Simulation summary

Compound	Space group	Case	Method	Remark	Result
monoclinic Cd2Zn4S5Se	Cm	-	HSE06	-	a 14.79 Å; lattice constant b 3.954 Å; c-axis lattice parameter 9.484 Å
zinc-blende SiGe	F-43m	-	r²SCAN	-	a 5.543 Å
trigonal CsCaSbBr6	P312	arsenic on the antimony site, with 16.7% arsenic	HSE06	-	a 7.421 Å; c-axis lattice parameter 8.088 Å; mean distance between the dopant and its 6 nearest neighbours 2.660 Å; volumetric strain based on volume per atom -0.955 %
cubic NbCo2Ga	Fm-3m	indium on the gallium site, 1 out of 8	r²SCAN	-	a 5.952 Å; mean distance between the dopant and its 8 nearest neighbours 2.635 Å; volumetric strain based on volume per atom 1.441 %
monoclinic La4SbP2Se	P2/m	-	r²SCAN	-	a 7.562 Å; lattice constant b 4.371 Å; c-axis lattice parameter 7.645 Å
Cu5Si2S7	P1	-	r²SCAN	-	a 5.279 Å; lattice constant b 6.329 Å; c-axis lattice parameter 8.127 Å
orthorhombic Cu2GeS2Se	Imm2	tin on the germanium site, 1 out of 5	r²SCAN	-	a 3.853 Å; lattice constant b 11.35 Å; c-axis lattice parameter 5.397 Å; mean distance between the dopant and its 4 nearest neighbours 2.506 Å; volumetric strain based on volume per atom 1.686 %
hexagonal La2Cu2GeSn	P-6m2	antimony on the germanium site, 1 out of 4	r²SCAN	-	a 4.457 Å; c-axis lattice parameter 8.368 Å; mean distance between the dopant and its 3 nearest neighbours 2.699 Å; volumetric strain based on volume per atom 1.498 %
MgCu2In	Fm-3m	-	r²SCAN	-	a 6.296 Å; density 7.085 g cm⁻³; average nearest-neighbor distance 2.726 Å; minimum distance between any two atoms 2.726 Å
La2MnPd3Sb4	C222	As substituting for Sb (site 2 of 3), 1 in 12	PBEsol	not the ground state	a 6.453 Å; lattice constant b 6.457 Å; c-axis lattice parameter 10.59 Å; mean distance between the dopant and its 4 nearest neighbours 2.556 Å; volumetric strain based on volume per atom -1.112 %
tetragonal MnGaGe	P4/nmm	aluminum on the germanium site, 1 out of 8	r²SCAN	doubtful: the cells may be in different spin or electronic states, so their differences needn't come from the stated change	a 3.906 Å; c-axis lattice parameter 5.920 Å; mean distance between the dopant and its 9 nearest neighbours 2.634 Å; volumetric strain based on volume per atom -5.957 %
In2Ga2S3Se	-	2D sheet	r²SCAN	-	a 3.771 Å; lattice constant b 6.550 Å; average nearest-neighbor distance 2.393 Å; vertical height h between the lowest and highest atoms 5.013 Å; mean Ga–neighbor distance (4 nearest neighbors) 2.441 Å
CaYPt2	-	(110) film, about 10 Å thick (on the ordered crystal's own axes)	PBEsol	-	a 5.764 Å; lattice constant b 10.56 Å; average nearest-neighbor distance 2.795 Å; vertical height h between the lowest and highest atoms 8.838 Å
anti-bixbyite Zn3N2	-	cadmium on the zinc site, 1 out of 24	r²SCAN	-	a 9.770 Å; mean distance between the dopant and its 4 nearest neighbours 2.279 Å; volumetric strain based on volume per atom 1.673 %
trigonal VSiC2	P3m1	bismuth on the silicon site (site 2 of 3), 1 out of 12	r²SCAN	-	a 3.140 Å; c-axis lattice parameter 15.71 Å; mean distance between the dopant and its 4 nearest neighbours 2.311 Å; volumetric strain based on volume per atom 2.561 %
C15 TaV2	-	zirconium on the tantalum site, 1 out of 8	r²SCAN	-	a 7.137 Å; mean distance between the dopant and its 16 nearest neighbours 3.029 Å; volumetric strain based on volume per atom 1.180 %
orthorhombic Nb5Ir7	Pmm2	copper on the iridium site (site 5 of 5), 1 out of 14	r²SCAN	-	a 2.827 Å; lattice constant b 13.66 Å; c-axis lattice parameter 4.821 Å; mean distance between the dopant and its 12 nearest neighbours 2.785 Å; volumetric strain based on volume per atom -0.382 %
tetragonal CdPbAs2	I-42d	-	r²SCAN	-	a 6.219 Å; c-axis lattice parameter 12.40 Å
C14 Be2W	P63/mmc	Ta substituting for W, 1 in 12	r²SCAN	-	a 4.455 Å; c-axis lattice parameter 7.319 Å; mean distance between the dopant and its 16 nearest neighbours 2.659 Å; volumetric strain based on volume per atom 0.873 %
monoclinic AuGaS2	Cc	-	HSE06	-	a 8.622 Å; lattice constant b 8.729 Å; c-axis lattice parameter 6.361 Å
L12 Ni3Sn	-	sodium on the nickel site, 1 out of 24	r²SCAN	-	a 3.715 Å; mean distance between the dopant and its 12 nearest neighbours 2.699 Å; volumetric strain based on volume per atom 2.141 %
trigonal V2W6CN7	P3m1	-	r²SCAN	-	a 2.844 Å; c-axis lattice parameter 22.44 Å
monoclinic La2WO6	P21/c	sulfur on the oxygen site (site 2 of 3), 1 out of 24	HSE06	-	a 5.676 Å; lattice constant b 6.152 Å; c-axis lattice parameter 9.617 Å; average distance from the dopant site to its nearest neighbor 2.572 Å; volumetric strain based on volume per atom 3.072 %
trigonal TiSnSe4	P-3m1	hafnium on the tin site, 1 out of 8	r2SCAN+D3(BJ)	-	a 3.694 Å; c-axis lattice parameter 24.53 Å; mean distance between the dopant and its 6 nearest neighbours 2.663 Å; volumetric strain based on volume per atom -0.164 %
monoclinic Nb4Mo3Ru7	P2/m	-	r²SCAN	-	a 6.851 Å; lattice constant b 2.990 Å; c-axis lattice parameter 10.76 Å
orthorhombic TaTi3C4	Cmmm	-	r²SCAN	-	a 6.173 Å; lattice constant b 8.721 Å; c-axis lattice parameter 3.090 Å
hexagonal TiS	P-6m2	manganese on the titanium site, 1 out of 18	r²SCAN	-	a 3.276 Å; c-axis lattice parameter 3.207 Å; mean distance between the dopant and its 6 nearest neighbours 2.517 Å; volumetric strain based on volume per atom 0.461 %
cubic Lu4NO3	Pm-3m	-	r²SCAN	-	a 4.682 Å; density 12.33 g cm⁻³; average nearest-neighbor distance 2.341 Å; mean N–neighbor distance (6 nearest neighbors) 2.341 Å
YAgAl	P31m	-	r²SCAN	-	a 7.238 Å; c-axis lattice parameter 4.218 Å
orthorhombic Ga3AlBAs5	Imm2	-	r²SCAN	-	a 3.861 Å; lattice constant b 3.871 Å; c-axis lattice parameter 27.91 Å
monoclinic Zr6AlC4	P21/m	lead on the aluminum site, 1 out of 4	r²SCAN	-	a 3.397 Å; lattice constant b 17.83 Å; c-axis lattice parameter 5.897 Å; mean distance between the dopant and its 6 nearest neighbours 2.903 Å; volumetric strain based on volume per atom 0.968 %
rhombohedral Ga4AlN2P3	R3m	-	r²SCAN	-	a 3.600 Å; c-axis lattice parameter 44.20 Å; density 4.287 g cm⁻³; average nearest-neighbor distance 2.107 Å; minimum distance between any two atoms 1.880 Å